First-principles data

PBE0-D3(BJ)/SMD//B3LYP-D4 gives the SiF3-OGe(OH)3 + H3O⁺ acid hydrolysis reaction (aqueous, Si-O cleavage, SiGe oxide cluster model) (3 further explicit waters, etchant at 1 mol/L, associative path) (remark: this method missed its lab check; in ωB97M-V/SMD it lies below a neighboring minimum, so is no barrier from that side; probably too high, as the hydronium must stay beside the bond) a Gibbs energy of the third transition state relative to the separated reactants (H transfer, 25 °C) of 46.5 kJ/mol.
ωB97M-V/SMD//B3LYP-D4 predicts that the wet-etch step in which HF in water breaks the Si-O bond of the SiO2 cluster model Si(OH)F2-OSi(OH)3 (3 further explicit waters, etchant at 1 mol/L, associative path) (remark: this method missed its lab check; in ωB97M-V/SMD it lies below a neighboring minimum, so is no barrier from that side) has a Gibbs energy of the third transition state relative to the separated reactants (Si-O breaks, 25 °C) of 24.1 kJ/mol.
ωB97M-V/SMD//B3LYP-D4 gives the aqueous cleavage of the Si-N bond of Si(NH2)2F-NHSiH3 (a cluster model of silicon nitride) by OH⁻ with N(CH3)4⁺ (3 further explicit waters, etchant at 1 mol/L, its parts already together, associative path) (remark: this method missed its lab check; in ωB97M-V/SMD it lies below a neighboring minimum, so is no barrier from that side) a Gibbs energy of the third transition state relative to the separated reactants (Si-N breaks, 25 °C) of 19.5 kJ/mol.
ωB97M-V/C-PCM//B3LYP-D4 gives the aqueous cleavage of the Ga-O bond of Ga(OH)2(H2O)-OIn(OH)2(H2O) (a cluster model of an oxide of In, Ga, Zn or Sn, such as IGZO or ITO) by HF2⁻ (3 further explicit waters, etchant at 1 mol/L, a path on which the metal first binds the new group) (remark: this method missed its lab check; no saddle was found, so a constrained structure stands in for it; includes the metal's uptake of water; the metal may hold too few waters; forms with a further bridge, which can be much lower, were left out) a Gibbs energy of the third transition state relative to the separated reactants (Ga-O breaks, 25 °C) of -59.0 kJ/mol.
LC-ωPBE-D3(BJ)/SMD//B3LYP-D4 gives Si–H bond cleavage in Si(OH)3-H by F⁻ in aqueous solution (3 further explicit waters, etchant at 1 mol/L, associative path) (remark: this method missed its lab check; in ωB97M-V/SMD it lies below a neighboring minimum, so is no barrier from that side) a Gibbs energy of the third transition state relative to the separated reactants (H transfer, 25 °C) of 57.7 kJ/mol.
ωB97M-V/C-PCM//B3LYP-D4 predicts that the aqueous cleavage of the Si-Si bond of Si(OSiH3)(SiH3)2-SiH3 (a cluster model of silicon under its native oxide) by water (3 further explicit waters, in pure water, associative path) (remark: this method missed its lab check; in ωB97M-V/SMD it lies below a neighboring minimum, so is no barrier from that side) has a Gibbs energy of the third transition state relative to the separated reactants (3 H transfers, 25 °C) of 113.2 kJ/mol.
r2SCAN-D4/SMD//B3LYP-D4 predicts that Ge–O bond scission in Ge(OH)F2-OGe(OH)3, a molecular model of GeO2, via acidic hydrolysis with H3O⁺ in water (3 further explicit waters, etchant at 1 mol/L, associative path) (remark: this method missed its lab check; in ωB97M-V/SMD it lies below a neighboring minimum, so is no barrier from that side; probably too high, as the hydronium must stay beside the bond) has a Gibbs energy of the third transition state relative to the separated reactants (H transfer, 25 °C) of 4.4 kJ/mol.
ωB97M-V/SMD//B3LYP-D4 gives the aqueous cleavage of the Ge-N bond of Ge(OH)3-NHGeH3 (a cluster model of germanium oxynitride) by F⁻ (3 further explicit waters, etchant at 1 mol/L, associative path) (remark: this method missed its lab check; in ωB97M-V/SMD it lies below a neighboring minimum, so is no barrier from that side) a Gibbs energy of the third transition state relative to the separated reactants (H transfer, 25 °C) of 42.4 kJ/mol.
r2SCAN-D4/SMD//B3LYP-D4 predicts that the H2SO4-aided reaction of Si(NHSiH3)3-NH2 (SiN cluster model) with liquid water to break the Si-N bond (3 further explicit waters, etchant at 1 mol/L, its parts already together, associative path) (remark: this method missed its lab check; in ωB97M-V/SMD it lies below a neighboring minimum, so is no barrier from that side) has a Gibbs energy of the third transition state relative to the separated reactants (H transfer, 25 °C) of -16.7 kJ/mol.
DLPNO-CCSD(T)/CBS//B3LYP-D4 plus ωB97M-V/SMD solvation predicts that the aqueous cleavage of the Si-O bond of SiH3-OSiH3 (a cluster model of hydrogen silsesquioxane) by HF (3 further explicit waters, etchant at 1 mol/L, associative path) (remark: this method missed its lab check; no saddle was found, so a constrained structure stands in for it) has a Gibbs energy of the third transition state relative to the separated reactants (Si-O breaks, 25 °C) of 25.6 kJ/mol.
PBE0-D3(BJ)/SMD//B3LYP-D4 predicts that Si-H scission by OH⁻ (aq., SiH(GeH3)2-H cluster for SiGe) (3 further explicit waters, etchant at 1 mol/L, associative path) (remark: this method missed its lab check; in ωB97M-V/SMD it lies below a neighboring minimum, so is no barrier from that side) has a Gibbs energy of the third transition state relative to the separated reactants (H transfer, 25 °C) of 52.9 kJ/mol.
ωB97M-V/C-PCM//B3LYP-D4 gives the reaction of the SiGe model cluster SiH2(GeH3)-GeH3 with HF2⁻ and NH4⁺ in water that breaks the Si–Ge bond (3 further explicit waters, etchant at 1 mol/L, its parts already together, associative path) (remark: this method missed its lab check; no saddle was found, so a constrained structure stands in for it) a Gibbs energy of the third transition state relative to the separated reactants (Si-F forms and H transfer, 25 °C) of 93.0 kJ/mol.
ωB97M-V/SMD//B3LYP-D4 gives the aqueous cleavage of the Si-N bond of Si(NHSiH3)(NH2)2-NHSiH3 (a cluster model of silicon nitride) by HF with H3O⁺ (3 further explicit waters, etchant at 1 mol/L, its parts already together, associative path) (remark: this method missed its lab check; in ωB97M-V/SMD it lies below a neighboring minimum, so is no barrier from that side) a Gibbs energy of the third transition state relative to the separated reactants (H transfer, 25 °C) of -65.9 kJ/mol.
r2SCAN-D4/SMD//B3LYP-D4 predicts that the aqueous cleavage of the Zn-O bond of Zn(OH)(H2O)2-OSn(OH)3 (a cluster model of an oxide of In, Ga, Zn or Sn, such as IGZO or ITO) by HF with H3O⁺ (3 further explicit waters, etchant at 1 mol/L, its parts already together, a path on which the metal first binds the new group) (remark: this method missed its lab check; no saddle was found, so a constrained structure stands in for it; includes the metal's uptake of water; the metal may hold too few waters; forms with a further bridge, which can be much lower, were left out) has a Gibbs energy of the third transition state relative to the separated reactants (Zn-O breaks, 25 °C) of -109.2 kJ/mol.
r2SCAN-D4/SMD//B3LYP-D4 predicts that the aqueous reaction Si(NH2)2F-NH2 + F⁻ (Si–N cleavage, SiN_x cluster model) (3 further explicit waters, etchant at 1 mol/L, associative path) (remark: this method missed its lab check) has a Gibbs energy of the third transition state relative to the separated reactants (Si-F forms, 25 °C) of 65.9 kJ/mol, a Gibbs energy of the fourth intermediate relative to the separated reactants (adduct, 25 °C) of 23.8 kJ/mol, a Gibbs energy of the fourth transition state relative to the separated reactants (Si-N breaks, 25 °C) of 30.7 kJ/mol and a Gibbs energy of the product complex relative to the separated reactants (25 °C) of -35.0 kJ/mol.
LC-ωPBE-D3(BJ)/SMD//B3LYP-D4 gives the reaction SiH2(OH)-SiH2OH + HF2⁻ (Si-Si cleavage, aqueous, Si cluster model) (3 further explicit waters, etchant at 1 mol/L, associative path) (remark: this method missed its lab check; in ωB97M-V/SMD it lies below a neighboring minimum, so is no barrier from that side) a Gibbs energy of the third transition state relative to the separated reactants (2 H transfers, 25 °C) of 72.1 kJ/mol.
ωB97M-V/SMD//B3LYP-D4 gives the rupture of the silicon–silicon bond in a Si(SiH3)F2-SiH3 cluster representing silicon by HF together with acetic acid in aqueous medium (3 further explicit waters, etchant at 1 mol/L, its parts already together, associative path) (remark: this method missed its lab check; in ωB97M-V/SMD it lies below a neighboring minimum, so is no barrier from that side) a Gibbs energy of the third transition state relative to the separated reactants (2 H transfers, 25 °C) of 64.4 kJ/mol.
ωB97M-V/SMD//B3LYP-D4 predicts that the aqueous Sn(OH)3-OSn(OH)3 + F⁻ reaction (Sn–O cleavage, SnO2 cluster model) (6 further explicit waters, etchant at 1 mol/L, a path on which the metal first binds the new group) (remark: this method missed its lab check; no saddle was found, so a constrained structure stands in for it; includes the metal's uptake of water; the metal may hold too few waters; forms with a further bridge, which can be much lower, were left out) has a Gibbs energy of the third transition state relative to the separated reactants (Sn-O breaks, 25 °C) of -58.5 kJ/mol.
ωB97M-V/SMD//B3LYP-D4 predicts that the aqueous cleavage of the Si-Si bond of Si(OH)-Si at a corner of a ten-atom cage cut from silicon and capped with H, as on a (111) face (a cluster model of silicon) by water (3 further explicit waters, in pure water, associative path) (remark: this method missed its lab check; in ωB97M-V/SMD it lies below a neighboring minimum, so is no barrier from that side) has a Gibbs energy of the third transition state relative to the separated reactants (2 H transfers, 25 °C) of 101.0 kJ/mol.
r2SCAN-D4/SMD//B3LYP-D4 predicts that the aqueous cleavage of the Si-N bond of SiH2(NH2)-NHSiH3 (a cluster model of hydrogen-rich nitride or polysilazane) by water (3 further explicit waters, in pure water, associative path) (remark: this method missed its lab check; in ωB97M-V/SMD it lies below a neighboring minimum, so is no barrier from that side) has a Gibbs energy of the third transition state relative to the separated reactants (H transfer, 25 °C) of 4.6 kJ/mol.
PBE0-D3(BJ)/SMD//B3LYP-D4 predicts that the aqueous cleavage of the Si-O bond of SiF3-OSi(OH)3 (a cluster model of SiO2) by HF with HCl (3 further explicit waters, etchant at 1 mol/L, its parts already together, associative path) (remark: this method missed its lab check; in ωB97M-V/SMD it lies below a neighboring minimum, so is no barrier from that side) has a Gibbs energy of the third transition state relative to the separated reactants (H transfer, 25 °C) of 25.6 kJ/mol.
PBE0-D3(BJ)/SMD//B3LYP-D4 predicts that aqueous Y-O scission with HF2⁻ as the etching species (Y(OH)F(H2O)-OY(OH)2(H2O) cluster for Y2O3) (3 further explicit waters, etchant at 1 mol/L, a path on which the metal first binds the new group) (remark: this method missed its lab check; no saddle was found, so a constrained structure stands in for it; includes the metal's uptake of water; the metal may hold too few waters; forms with a further bridge, which can be much lower, were left out) has a Gibbs energy of the third transition state relative to the separated reactants (Y-O breaks, 25 °C) of -79.1 kJ/mol.
LC-ωPBE-D3(BJ)/SMD//B3LYP-D4 predicts that aqueous Si-N bond rupture in the Si(OSiH3)(NH2)2-NHSiH3 cluster model of Si oxynitride with OH⁻ as the etching species (3 further explicit waters, etchant at 1 mol/L, associative path) (remark: this method missed its lab check; in ωB97M-V/SMD it lies below a neighboring minimum, so is no barrier from that side) has a Gibbs energy of the third transition state relative to the separated reactants (Si-N breaks, 25 °C) of 53.0 kJ/mol.
LC-ωPBE-D3(BJ)/SMD//B3LYP-D4 gives the aqueous silicon oxynitride etch step in which water breaks the Si-O bond of the model cluster SiF3-OSi(NH2)3 with the help of H3PO4 (3 further explicit waters, etchant at 1 mol/L, associative path) (remark: this method missed its lab check; in ωB97M-V/SMD it lies below a neighboring minimum, so is no barrier from that side) a Gibbs energy of the third transition state relative to the separated reactants (H transfer, 25 °C) of -38.6 kJ/mol and a Gibbs energy of the fourth transition state relative to the separated reactants (H transfer, 25 °C) of -10.1 kJ/mol.
DLPNO-CCSD(T)/CBS//B3LYP-D4 plus ωB97M-V/SMD solvation gives the Si-O bond-breaking step for hydridosilsesquioxane (cluster model SiH3-OSiH3) reacting with the HF/H3O⁺ pair in water (3 further explicit waters, etchant at 1 mol/L, its parts already together, associative path) (remark: this method missed its lab check; no saddle was found, so a constrained structure stands in for it) a Gibbs energy of the third transition state relative to the separated reactants (Si-O breaks, 25 °C) of 28.2 kJ/mol.
LC-ωPBE-D3(BJ)/SMD//B3LYP-D4 predicts that the aqueous cleavage of the Si-C bond of Si(OSiH3)2(OH)-CH3 (a cluster model of a low-k organosilicate) by acid hydrolysis with H3O⁺ (3 further explicit waters, etchant at 1 mol/L, dissociative path) (remark: this method missed its lab check; no saddle was found, so a constrained structure stands in for it; in ωB97M-V/SMD it lies below a neighboring minimum, so is no barrier from that side; probably too high, as the hydronium must stay beside the bond) has a Gibbs energy of the third transition state relative to the separated reactants (Si-O forms, Si-C breaks and H transfer, 25 °C) of 189.7 kJ/mol.
r2SCAN-D4/SMD//B3LYP-D4 predicts that the aqueous cleavage of the Al-N bond of Al(OH)2(H2O)-NHAl(OH)2(H2O) (a cluster model of AlN) by two HF (3 further explicit waters, etchant at 1 mol/L, its parts already together, a path on which the metal first binds the new group) (remark: this method missed its lab check; no saddle was found, so a constrained structure stands in for it; includes the metal's uptake of water; the metal may hold too few waters; forms with a further bridge, which can be much lower, were left out) has a Gibbs energy of the third transition state relative to the separated reactants (Al-N breaks, 25 °C) of -47.8 kJ/mol.
LC-ωPBE-D3(BJ)/SMD//B3LYP-D4 gives the ethylenediamine-assisted Si–O hydrolysis step in the aqueous etching of SiO2 (modeled by the Si(OSiH3)F2-OSiH3 cluster) (3 further explicit waters, etchant at 1 mol/L, associative path) (remark: this method missed its lab check; in ωB97M-V/SMD it lies below a neighboring minimum, so is no barrier from that side) a Gibbs energy of the third transition state relative to the separated reactants (H transfer, 25 °C) of -24.3 kJ/mol.
ωB97M-V/SMD//B3LYP-D4 predicts that the wet-etch step in which HCl in water breaks the Ge-O bond of the GeO2 cluster model GeF3-OGe(OH)3 (3 further explicit waters, etchant at 1 mol/L, its parts already together, associative path) (remark: this method missed its lab check; in ωB97M-V/SMD it lies below a neighboring minimum, so is no barrier from that side) has a Gibbs energy of the third transition state relative to the separated reactants (H transfer, 25 °C) of -41.0 kJ/mol.
ωB97M-V/C-PCM//B3LYP-D4 gives the aqueous cleavage of the B-N bond of B(OH)2-NHBH2 (a cluster model of boron nitride) by HF2⁻ (3 further explicit waters, etchant at 1 mol/L, associative path) (remark: this method missed its lab check; in ωB97M-V/SMD it lies below a neighboring minimum, so is no barrier from that side) a Gibbs energy of the third transition state relative to the separated reactants (B-N breaks, 25 °C) of 60.1 kJ/mol.
LC-ωPBE-D3(BJ)/SMD//B3LYP-D4 gives the aqueous cleavage of the Si-O bond of Si(OH)2F-OSi(OH)3 (a cluster model of SiO2) by HF with H3PO4 (3 further explicit waters, etchant at 1 mol/L, its parts already together, associative path) (remark: this method missed its lab check; in ωB97M-V/SMD it lies below a neighboring minimum, so is no barrier from that side) a Gibbs energy of the third transition state relative to the separated reactants (Si-O breaks, 25 °C) of 44.1 kJ/mol.
LC-ωPBE-D3(BJ)/SMD//B3LYP-D4 predicts that the aqueous Si(CH3)(NH2)2-NHSiH3 + F⁻ reaction (Si–N cleavage, SiCN cluster model) (3 further explicit waters, etchant at 1 mol/L, associative path) (remark: this method missed its lab check; in ωB97M-V/SMD it lies below a neighboring minimum, so is no barrier from that side) has a Gibbs energy of the third transition state relative to the separated reactants (Si-N breaks, 25 °C) of 82.1 kJ/mol.